Simulation summary

Formula & System & Theory & Remark & net atomic charge on the attacked Zr (Bader) [e] & Bader charge on the leaving O atom [e] & QTAIM charge of the molecule's O atom [e] & QTAIM charge of the transferred H atom [e] \\
\hline
vitreous ZrO$_{2}$ & reaction Zr-O + CH3OH → Zr-OCH3 + H-O of one molecule with one Zr-O bond, at one 2.18 Å bond picked for a low product, with the attacked Zr bonded to 6 O, and the leaving O to 4 Zr at angles of 100°, 103° and 106° to the bond, with the molecule beside it, before it reacts & r2SCAN+rVV10 & a learned potential made the glass; other bonds change too & 2.64 & -1.34 & -1.26 & 0.64 \\